Simulation summary

## amorphous Ta₂O₅ surface with 4.7 OH groups per nm² after bis(ethylcyclopentadienyl)ruthenium reacts with O-H* to form O-Ru(EtCp)* and release ethylcyclopentadiene, reaction Ru(EtCp)* + H2 → RuH* + EtCpH, simulation cell cross-section 1.27 nm²
HSE06-D3(BJ)//r²SCAN+rVV10 results
remark: not checked against measurements; a structure isn't fully relaxed; one patch of a glass that a learned potential made; other bonds change too; the slab has a lower form
ΔE, separated reactants → separated products: 4.13 eV
product desorption energy: 3.92 eV

## Al₂O₃, O recoil, corundum-type, single 42.8 eV recoil event in a cell of 190 atoms at 0 K, primary knock-on atom bonded to 4 Al, launched ~3° off [112̄0] and 24° off the vector to a bonded neighbour, aimed to miss the O atom 4.8 Å ahead by 0.2 Å
RPBE on r²SCAN geometries results
remark: not checked against measurements
maximum potential energy along the trajectory relative to the perfect crystal: 29.71 eV

## Pd on free-standing pristine 1L h-BN under +6% biaxial strain (tensile)
RPBE on r²SCAN+rVV10 geometries results
remark: the same calculation in r2SCAN+rVV10 missed its lab check
−ΔE_ads at the most stable site, relative to the free atom: 0.79 eV
energy at the top of the pass-through barrier, relative to the atom far from the sheet: 4.09 eV

## amorphous mixed oxide of indium, gallium and zinc in the atomic proportions 4:1:1, O atom (bonded to 2 In and 1 Ga; to 3 In and 1 Ga without the defect; 3.63 Å from the defect) at an O vacancy holding two H (charge 0; as two H on metals; the missing O was bonded to 3 In and 1 Ga; nearest metals In at 2.2 Å, In at 2.2 Å, In at 2.2 Å, Ga at 2.3 Å and In at 3.1 Å)
r2SCAN results
remark: such values missed their lab check; a learned potential made the glass
¹⁷O quadrupole coupling constant (C_Q): 2.90 MHz
η_Q: 0.59

## step in which adsorbed IrF₂ and adsorbed H react to give adsorbed IrF and adsorbed HF on Ir(211)
optB88-vdW//rev-vdW-DF2 results
remark: the same calculation in rev-vdW-DF2 missed its lab check
activation barrier from reactants adsorbed at infinite separation: 0.66 eV

## reaction NiCp2* + H* → Ni(Cp)* + CpH* on Ni-terminated δ-Ni2Si(100) (axes b < a < c)
r²SCAN+rVV10//rev-vdW-DF2 results
remark: the same calculation in rev-vdW-DF2 missed its lab check; the path may rise further; only an estimate, as no saddle converged
activation barrier from reactants adsorbed at infinite separation: 1.03 eV

## C54-TiSi₂, Rh replacing Ti
r2SCAN results
remark: not checked against measurements
lowest principal elastic dipole moment (positive sign: defect expands the lattice): -6.0 eV
median of the three elastic dipole tensor eigenvalues (positive when the crystal tends to expand): -4.1 eV
maximum eigenvalue of the elastic dipole tensor P_ij (positive = expansive): -1.9 eV

## InGaZnO₄ in the amorphous phase, O atom (bonded to 1 In and 3 Zn at 1.97 to 2.13 Å), quenched structure 5, no defects
HSE06 on r²SCAN geometries results
remark: such values missed their lab check; a learned potential made the glass
¹⁷O quadrupole coupling constant (C_Q): 1.00 MHz

## W(110) (clean surface), ordered monolayer of the thiol C12H26S (R-SH → RS* + ½ H2, R = dodecyl)
BEEF-vdW on rev-vdW-DF2 geometries results
remark: this kind of calculation missed its lab check
SAM packing density with the lowest energy per adsorbate (3.54 vs 4.04 vs 4.72): 3.54 molecules/nm²

## clean (110)-oriented RuAl surface, O atom (in Cl2MoO2; bonded to Mo, and to Al and 2 Ru of the surface) of reacted MoO2Cl2 (split into Cl2MoO (on Al and Ru) and O (on Al and Ru)), adsorption density 1.00 nm⁻²
r²SCAN ΔSCF on r²SCAN+rVV10 geometries results
remark: not checked against measurements; other products may be lower
chemical shift of the oxygen 1s binding energy relative to oxygen bonded to molybdenum in MoO₂Cl₂ vapour, corrected by adding the work function of the adsorbate-free surface: -3.57 eV
O 1s XPS shift due to initial-state effects, relative to Mo-bound O in MoO₂Cl₂ vapor, after adding the work function of the surface without adsorbate: -0.85 eV
electronic relaxation part of the work-function-corrected oxygen 1s XPS shift vs. O attached to Mo in MoO₂Cl₂ vapour (Φ of the adsorbate-free surface added): -2.72 eV

## interstitial H atom close to the interface of HfO₂/SiO₂ with Si₀.₇₅Ge₀.₂₅(001) pseudomorphically strained to Si, 0.6 Å into the amorphous SiO2 from interface 4, the lower (001) face of Si0.75Ge0.25 against SiO2, bonded to 2 Si at charge +1, bonded to 1 Si at charge -1
TASK results
remark: one site in one model; a metastable level in HSE06; its depth differs with its charge; the same calculation in HSE06 missed its lab check
trap energy E_T − E_V for the +1/-1 transition, with respect to the Si₀.₇₅Ge₀.₂₅ valence band: 0.15 eV

## fcc Cu, C interstitial, lowest-energy structure on the migration pathway
RPBE results
remark: the same calculation in PBEsol missed its lab check
defect relaxation volume: 9.6 Å³

## monoclinic HfO2 in P21/c, S on O's site next to a vacancy of O, charge +2, on the O site with 3 Hf at 2.04 to 2.14 Å, atom: Hf with 5 O at 2.02 to 2.17 Å and 1 S at 2.43 Å, 2.3 Å from the defect
PBEsol ΔSCF on r²SCAN geometries results
remark: such values missed their lab check, which had only other elements; the frozen core may make Hf's shifts 10 to 20% too large
Hf 4f core-level shift (CLS) referenced to the ideal bulk crystal: 0.38 eV

## gas-phase DEA reaction InBr₃ + e⁻ → InBr₂⁻ + Br
CCSD(T)//ωB97X-D3(BJ) results
remark: not checked against measurements
thermochemical threshold at 0 K: -0.22 eV

## gas-phase reaction Rh(acac)3 → Rh(acac)2 + acac, acac: acetylacetonate
PBE0-D3(BJ) results
remark: not checked against measurements
reaction enthalpy at 298 K: 276.3 kJ mol⁻¹
reaction entropy at 298 K and 1 bar: 236 J/(mol K)

## gas-phase dissociative ionization e⁻ + HfMeCl → HfCl⁺ + CH3 + 2 e⁻
ωB97M-V//ωB97X-D3(BJ) results
remark: not checked against measurements; spin-contaminated
thermochemical threshold at 0 K: 10.06 eV

## aqueous [VO(O2)(OH)2]⁻, roughly square pyramidal, singlet, ligand bound by 2 O; ligand, in any protonation state: peroxide
ωB97M-V/SMD//B3LYP-D4 with no outer waters results
lowest Wiberg bond order from V to the ligand's O: 0.69
highest Wiberg bond order from V to the ligand's O: 0.70
V–O(oxo) Wiberg bond order: 1.87
bond order between vanadium and coordinated OH⁻ from Wiberg analysis: 0.80

## CH₃CHCHCCH/Mo(321)
rev-vdW-DF2 results
adsorption-induced change in zero-point energy: -0.03 eV
net charge of the adsorbed species by Bader analysis: -1.65 e
change in work function due to adsorption of one adsorbate per 1.11 nm²: -0.48 eV
highest harmonic wavenumber of the adsorbate: 3010 cm^-1

## step c-[CCCHCHCHCH](ad) → c-[CCCCHCHCH](ad) + H(ad) on the Si-terminated (112) facet of tetragonal-phase WSi₂
harmonic transition-state theory on optB88-vdW//rev-vdW-DF2 results
remark: the same calculation in rev-vdW-DF2 missed its lab check on barriers; a much lower path may exist
lg(k_fwd/s⁻¹) at 200 °C: -2.1
lg(k_fwd/s⁻¹) at 300 °C: 0.4
lg(k_fwd/s⁻¹) at 400 °C: 2.2
log10 of the reverse rate constant in s⁻¹ at 300 °C, per site at unit coverages: -2.6

## Al₃Ni in Pnma, anti-site disordering, long-range atomic order 0.75, ordered limit 1, random limit 0
PBEsol results
root mean square deviation (RMSD) of atomic positions from the lattice sites: 0.30 angstrom
largest principal strain against the perfect crystal at equal volume (in any cell, uncertain by up to 2 points): 1.4 %

## pair of neutral Cr and Cu atoms in vacuum, lowest-lying state found, measured from the free-atom dissociation limit
scalar-relativistic CCSD(T) results
remark: not checked against measurements
E_int at R = 0.6 Å: 595.8 eV
E_int at R = 0.7 Å: 333.8 eV
E_int at R = 0.8 Å: 198.6 eV
E_int at R = 0.9 Å: 121.9 eV
E_int at R = 1.2 Å: 29.67 eV
E_int at R = 1.3 Å: 18.58 eV

## organosilicate glass (SiCOH) with CH3/Si = 1/3 (Si₃₀C₁₀O₅₅H₃₀ model), reaction Si-O + H2O → Si-OH + H-O of one molecule with one Si-O bond, a single 1.64 Å bond, picked for its low TS energy, between the attacked Si (bound to 3 O, 1 C) and the leaving O (bound to 2 Si, bond angle 124°)
r²SCAN on r²SCAN+rVV10 geometries results
remark: barely checked against measurements; the glass is a bond-switching model; probably about 0.2 eV too low, to judge by coupled cluster on molecules
E_TS (vs. free gas + empty glass): 0.75 eV
energy barrier relative to the most stable pre-reaction complex at the bond: 1.10 eV

## excess K atom dissolved in OSG (SiCOH) with 1 methyl : 3 Si, Fermi level at the middle of the band gap
PBEsol on r²SCAN geometries results
remark: not checked against measurements; the glass is a bond-switching model
equilibrium charge state: 1 e

## the reaction RhCl(CO)2* → Rh(CO)2* + Cl* on Rh(111) precovered with 4.0 NH per nm², 1.01 nm² cell
harmonic transition-state theory on rev-vdW-DF2 results
remark: this method missed its lab check on clean surfaces' barriers; may be too fast, as any rise to the separated fragments isn't counted
lg(k_fwd/s⁻¹) at 200 °C: 7.2
lg(k_fwd/s⁻¹) at 300 °C: 8.3
lg(k_fwd/s⁻¹) at 400 °C: 9.1
decadic logarithm of the reactive sticking coefficient at 300 °C in the absence of blocking by the layer: 0.0